According to vdW-DF3-opt2, Li2BaCaSb2 [P-3m1] has a softest optical mode frequency at q = 0 (negative if unstable) of 72.44 cm^-1.

According to PBEsol, trigonal Mg5CdS5Se [P3m1] has an E_f of -1.25 eV atom⁻¹.

At the revTPSS level, hexagonal GaW2C [P63/mmc] (at 1.5 GPa) shows an electronic DOS in a window of about ±0.2 eV centered on the Fermi energy of 0.543 states/eV per atom.

At the r²SCAN+SOC level, NbMoN [P4/nmm] shows an atomic volume of 12.4 Å³ per atom.